DFT results

Crystal	Symmetry	Case	Method	Remark	Result
a-Ga-Zn-O (cation ratio Ga:Zn = 1:1)	-	O atom (bonded to 1 Ga and 3 Zn; 3.24 Å from the defect) at an O vacancy holding one H (charge +1; as H on metal; the missing O was bonded to 2 Ga and 2 Zn; nearest metals Zn at 1.8 Å, Zn at 2.0 Å, Ga at 2.5 Å, Zn at 3.0 Å and Ga at 3.0 Å)	HSE06 on r2SCAN geometries	such values missed their lab check; a learned potential made the glass	C_Q (e²qQ/h) of ¹⁷O 1.87 MHz
clean Ru(0001)	-	HfCl4 adsorbed on a full inhibitor layer of 1,2,4-triazole (bound by triazole → C2H3N3*; 3.8 per nm²), less one molecule per cell,, 1.57 nm² cell, gas at 10 Pa	transition-state theory on r2SCAN+rVV10	not checked against measurements; with estimated vibrations	log10(equilibrium coverage) of the molecularly adsorbed species at 250 °C, as a fraction of sites and with reactions neglected 0.0
bare Pnma-NiSi(010) (shortest cell edge along b)	-	surface Ni atom (bonded to 4 Si, and to C of the adsorbate; level with the adsorbate-free surface's top heavy atom) beside reacted EtCOOH (split into C3H5O (on Ni and Si) and OH (on Si)), coverage 0.89 per nm²	r2SCAN+rVV10	the thin slab distorts; the surface is metastable, as it has a lower form; other products may be lower	smallest bond length d(Ni–Si) 2.24 angstrom; length of the longest nickel–silicon bond 2.29 angstrom; d(Ni–C_ads) 2.15 angstrom
ferroelectric orthorhombic hafnium oxide	-	Hf vacancy (V_Hf), charge -1, spin 1/2, about C1 symmetry	DD-PBE0 on HSE06 geometries	the state is in doubt; the electron may be partly the host's own	sum of Hf atomic spin populations 0.01 electrons; sum of O atomic spin populations 0.99 electrons
an O vacancy in a stack of amorphous SiO2 between Ru(0001) electrodes with 1.1 more O per nm²	-	10.3 Å from the electrode's outer plane at interface 2, in the amorphous SiO2, at a site bonded to 2 Si, 10.5×10¹³ per cm²	r2SCAN	one site in one model	defect charge q for the Fermi level at that of the electrode 0.00 e; number of electrons transferred from the defect to the electrode (Bader) 0.00; minimum Si–Si separation across the vacancy 2.40 angstrom
silver	Fm-3m	interstitial O (O_i)	r2SCAN	not checked against measurements	site energy of O relative to its most favourable site, E_f − E_f,min 0.00 eV
CH2N* → HCN* + H* on Ir(111)	-	-	harmonic transition-state theory on r2SCAN+rVV10//rev-vdW-DF2	the same calculation in rev-vdW-DF2 missed its lab check on barriers; the saddle is mainly another motion than the bond's breaking	decadic logarithm of the forward rate coefficient in s⁻¹ at 200 °C 2.8; decadic logarithm of the forward rate coefficient in s⁻¹ at 300 °C 4.6; decadic logarithm of the forward rate coefficient in s⁻¹ at 400 °C 5.8; log₁₀(k_−1/s⁻¹), reverse step, per site with θ = 1 for each reacting adsorbate, T = 300 °C 5.0
amorphous InGaZnO4 of low density (5.24 g/cm³)	-	In atom (bonded to 5 O; 3.65 Å from the defect) at an O vacancy holding two H (charge 0; as two H on metals; the missing O was bonded to 2 Ga and 2 Zn; nearest metals Ga at 1.8 Å, Zn at 2.1 Å, Ga at 2.7 Å, Zn at 2.7 Å and Zn at 3.6 Å)	LAK on r2SCAN geometries	such values missed their lab check, which had only other elements; a learned potential made the glass; includes a lasting rearrangement of the glass	¹¹⁵In NMR quadrupolar coupling parameter C_Q 171 MHz
diamond cubic Si	Fd-3m	Be on Si's site, charge -1, C3v but nearly Td symmetry, local vibrational mode: the highest of 2, mainly a stretch of Si-Be, degenerate	HSE06 at r2SCAN's lattice	-	harmonic frequency calculated in the 64-atom host supercell 585 1/cm
amorphous 2:2:1 indium-gallium-zinc oxide	-	Ga atom (bonded to 5 O; 3.76 Å from the defect) at interstitial H (charge +1; as a hydroxyl; nearest metals Ga at 2.3 Å, Ga at 2.5 Å, Ga at 2.5 Å, In at 2.6 Å and Zn at 3.0 Å)	r2SCAN	not checked against measurements; a learned potential made the glass; without the cell's charged background, about 0.2 eV higher per unit of positive charge; with the core hole its sign may differ	initial-state ΔBE(Ga 1s) vs. the Ga mean in the defect-free film 0.25 eV; change in the atom's initial-state Ga 1s binding energy on introducing the defect 0.04 eV
amorphous In-Ga oxide (In:Ga = 1:1)	-	O atom (of a hydroxyl; neighbours In at 2.13 Å (which has 5 O), In at 2.26 Å (6 O), In at 2.56 Å (6 O); H at 0.979 Å; 0.98 Å from the defect) at interstitial H (charge -1; as a hydroxyl; nearest metals In at 2.7 Å, In at 2.7 Å, Ga at 2.9 Å, In at 3.0 Å and In at 3.0 Å)	HSE06 ΔSCF on r2SCAN geometries	a learned potential made the glass; metals trap two of the electrons, and in HSE06 such forms are almost never as stable as charge +1; without the cell's charged background, about 0.2 eV higher per unit of positive charge	O 1s core-level shift (CLS) from the mean O binding energy in the pristine film 1.04 eV
gas-phase ligand exchange WH2Cp2 + AlCl3 → WHCp2Cl + AlHCl2	-	-	ωB97X-D3(BJ)	-	d(W-H) for the reacting bond of reactant 1 1.70 angstrom; Mayer bond order in reactant 1 of the W–H bond involved in the reaction 0.90; W Hirshfeld charge (first reactant) 0.17 e; internuclear distance of the reacting Al–Cl bond in the second reactant 2.07 angstrom; Mayer's bond order for the reacting aluminum-chlorine bond in the second-listed reactant 1.27; charge on the aluminum centre in the second reactant by Hirshfeld partitioning 0.54 e
PZT 50/50	R3m	P substituting for O (P_O), on the 9b site with 1 Zr + 1 Ti + 1 Pb neighbours at a mean 2.19 Å	r2SCAN with HSE06 band edges	the host's gap is unsure; this method missed its lab check	E(-/3+) - E_VBM 2.30 eV; E_CBM - E(-/3+) 1.58 eV
Ir vacancy on the Ir/Si-terminated (010) surface of MnP-type IrSi	-	ideal cut	PBEsol + transition-state theory with r2SCAN vibrations	the same calculation in r2SCAN missed its lab check on pure metals' adatoms; the perfect crystal would probably distort at 0 K; a lower path may exist; this ideal face wouldn't be stable in equilibrium; the crystal distorts easily, so it may depend on the cell; may not be converged with the cell's size	log₁₀ δD (surface mass transport, cm³/s, 100 °C, across [100], stoichiometric) -54.1; log₁₀ δD (surface mass transport, cm³/s, 300 °C, across [100], stoichiometric) -38.6; log₁₀ δD (surface mass transport, cm³/s, 400 °C, across [100], stoichiometric) -34.3
gaseous TeO2(OH)2	-	name: dihydroxodioxotellurium	CCSD(T)//ωB97X-D3(BJ)	not checked against measurements	first vertical ionization energy 11.80 eV; IE_ad 11.07 eV; EA_v 1.02 eV; adiabatic electron affinity 2.23 eV; anion VDE 3.58 eV
hydroxylated α-cristobalite SiO2(101) (single silanols, 4.9 OH/nm²)	-	N atom (in C8H22HfN3; bonded to 2 H and Hf; accepting an H bond from O) of the adsorbed product of the step O-Hf(NEt2)3* + NH3 → O-Hf(NH2)(NEt2)2* + HNEt2 (earlier: Hf(NEt2)4 binds at O-H and loses NEt2 as HNEt2), coverage 0.61 per nm²	HSE06 ΔSCF on r2SCAN+rVV10 geometries	not checked against measurements; the product may have lower forms	N 1s chemical shift referenced to the nitrogen atom bonded to 3 H in the free NH3 molecule -2.11 eV
Te vacancy filled by CO in a freestanding 2H-MoTe2 monolayer	-	-	r2SCAN+rVV10 with spin–orbit coupling	such values missed their lab check	E(2-/-) - E_VBM 1.41 eV; E_CBM - E(2-/-) -0.37 eV; position of the -1/-2 defect transition level relative to E_vac -3.53 eV
an O dangling bond (backed by two Hf) with added H near the interface of amorphous HfO2 on monolayer WSe2	-	1.2 Å into the amorphous HfO2 from interface 2	HSE06+D3(BJ)	one site in one model; a lower structure may be missing; not checked against measurements	H binding energy at fixed charge state q = 0 (free-atom reference, positive = bound) 5.29 eV; binding energy (positive if bound) relative to a free H atom (Fermi level at the VBM of monolayer WSe2) 4.60 eV; binding energy (positive if bound) relative to a free H atom (Fermi level at mid-gap of monolayer WSe2) 3.72 eV; binding energy (positive if bound) relative to a free H atom (Fermi level at the CBM of monolayer WSe2) 2.85 eV
O vacancy whose neighbors include 2 N in place of 2 O, near the interface of a-HfO2 on a-InGaZn4O7	-	0.6 Å into the amorphous InGaZn4O7 from interface 1	TASK	one site in one model; one charge is only metastable; the glass itself may hold the carrier; the defect moves or rebonds away from this site; includes a wider rearrangement of the stack; the same calculation in HSE06 missed its lab check	E(+4/+2) − E_V, with E_V of amorphous InGaZn4O7 -0.04 eV
S_Se in free-standing monolayer 2H-MoSe2	-	-	dielectric-dependent range-separated hybrid r2SCAN	-	preferred charge state when the Fermi level lies at the middle of the band gap 0.00 e; only stable charge state 0.00 e
gaseous [GaBr3]2	-	name: gallium tribromide dimer	ωB97M-V without VV10//ωB97X-D3(BJ)	-	dipole moment 0.58 D
SiO2 on Si(110)	-	Si atom (bonded to 3 Si at 2.35 to 2.42 Å; 2.1 Å from the defect's centre; 4.9 Å into the Si from the interface) at a Si vacancy (charge -2; 4.8 Å into the Si from the interface) in a stack	r2SCAN ΔSCF on HSE06 geometries	atoms' shifts narrowly missed their lab check; one small model of the interface; the frozen core made Si's shifts 12% too large in test molecules	XPS binding-energy shift of Si 2p from the same atom's defect-free value -1.09 eV
rutile germanium dioxide	-	P substituting for Ge (P_Ge), charge +1, no free-carrier scattering, 1e20 defects/cm³	HSE06 (partly with r2SCAN force constants) + T-matrix and Boltzmann transport	the same calculation in r2SCAN missed its lab check on dopants that give free carriers; the defect's scattering is probably a little low	mode-averaged phonon-defect scattering rate at ν = 1.5 THz 0.16 ns⁻¹; mode-averaged phonon-defect scattering rate at ν = 2 THz 0.53 ns⁻¹; mode-averaged phonon-defect scattering rate at ν = 3 THz 3.2 ns⁻¹; mode-averaged phonon-defect scattering rate at ν = 4 THz 14 ns⁻¹; mode-averaged phonon-defect scattering rate at ν = 6 THz 62 ns⁻¹; mode-averaged phonon-defect scattering rate at ν = 8 THz 86 ns⁻¹
H3PO4-assisted hydrolysis of the Si–O bond in the SiO2 cluster model Si(OH)2F-OSiH3 in aqueous solution	-	3 further explicit waters, etchant at 1 mol/L, associative path	ωB97M-V/C-PCM//B3LYP-D4	this method missed its lab check; the change with temperature is unreliable	log10 of the Eyring rate constant per bond (s⁻¹) at 80 °C and 1 M etchant 1.8; log10 of the Eyring rate constant per bond (s⁻¹) at 160 °C and 1 M etchant 1.6